DFT results

According to a photovoltaic cell's simulation (drift-diffusion, with HSE06's gap and AMSET on r2SCAN's bands), tetragonal Ag₂MgSiTe₄ [I4̄] (light: sun, lifetime: 1, gap: HSE06, bands: semilocal) has a η_cell under solar irradiation of 16.7 %, an open-circuit voltage under solar illumination of 0.91 V, an Isc per watt of incident sunlight of 230 mA/W and a fill factor under solar illumination of 80 %.